Simulation summary

formula  case  method  remark  mean length of the bonds involved in the stretch [Å]
(101)-oriented alpha-cristobalite SiO2 with 4.9 Q3 Si-OH surface sites per nm²  band of the C-C stretch of CH bonded to two C and Ru (mixed with the bend of CH bonded to two C and Ru; C-C stretch of CH2 bonded to two C; the higher in wavenumber of 2 such; one mode per cell) at the reacting site before the step O-Ru(EtCp)* + N2H4 → O-Ru(NHNH2)* + EtCpH (earlier: Ru(EtCp)(dmpd) binds at O-H and loses dmpd as Hdmpd; dmpd = 2,4-dimethylpentadienyl), 1.6 nm² supercell  DFT-PBEsol  another conformer than in r2SCAN+rVV10  1.442